Simulation summary

GaAl4Se4S4 (F-43m, no. 216) by r2SCAN+rVV10 → volume 20.6 Å³/atom
magnesium zinc titanium oxide MgZn5Ti12O30 (P1, no. 1) by r²SCAN → density 4.24 g/cm³, energy above competing phases 26 meV/atom, cohesive energy 6.09 eV/atom
La-Tl compound La3Tl (Pm-3m, no. 221), (110) slab by r²SCAN → adsorption energy of whole CH4 in r2SCAN -0.20 eV
zinc platinum oxide Zn2PtO4 (Imma, no. 74) by the study of doping limits (r2SCAN, against HSE06's band edges) → n-type doping limit below the conduction-band bottom 0.77 eV, p-type doping limit above the valence-band top 0.36 eV